We ran DFT-PBEsol on Pd2Ga(001) [Pnma, no. 62] (7.8 Å film) and found that its density of states within about 0.2 eV of the Fermi level is 0.332 states/eV per atom.
We ran DFT-r2SCAN on the (11-20) surface of MgAu2PbSn2 [R3m] (9.2 Å film) and found that its work function is 4.15 eV.
When the (11-20) surface of GaAlAsSb [R3m] (8.3 Å film) is calculated with DFT (LDA), the ionization potential is 5.09 eV.
We ran DFT-PBEsol on NaMoSO(11-20) [R3m, no. 160] (7.6 Å film) and found that its mean distance to the nearest neighbour is 2.131 Å, its distance between the film's outermost nuclei is 7.747 Å and its shortest distance between two atoms is 1.920 Å.
When a freestanding sheet of SiS2 [P2_1/c, no. 14] (2 layers) is calculated with PBE+D3, the electron affinity is 3.30 eV.
We ran DFT (LDA) on wurtzite ZnO(10-10) [P6_3mc, no. 186] (8.5 Å film) (remark: doubtful: it includes the strain energy of another functional's geometry) and found that its surface energy is 1.01 J/m2.
We ran DFT-PBEsol on the (110) surface of PtNiSi2 [P4mm] (6.9 Å film) and found that its work function is 5.05 eV.
We ran DFT-PBE on TiSi2O6 [C2, no. 5] and found that its mean distance from Si to its 4 nearest neighbours is 1.633 Å and its mean distance from Ti to its 4 nearest neighbours is 1.816 Å.
We ran DFT-PBEsol on the neutral point defect Vac_{O} (site 4 of 5) in Pb2TiSnO6 [Amm2, no. 38] (30-atom cell, from the pure elements) and found that its formation energy is 3.43 eV.
When orthorhombic CaTiO3(100) [Pnma, no. 62] (5.4 Å film) is calculated with DFT-PBEsol, the electron affinity is 3.21 eV.
When corundum-type Ga2O3 is calculated with DFT-r2SCAN, the theoretical widest gap near the Fermi level is 3.467 eV and the theoretical gap between filled and empty levels is 3.467 eV. Measurements on Ga2O3 (R-3c) find a band gap of 5.1 eV (α, corundum).
When TaNbAsP(100) [Imm2, no. 44] (10.1 Å film) is calculated with DFT-PBEsol, the mean distance to the nearest neighbour is 2.486 Å, the distance between the film's outermost nuclei is 8.726 Å and the shortest distance between two atoms is 2.359 Å.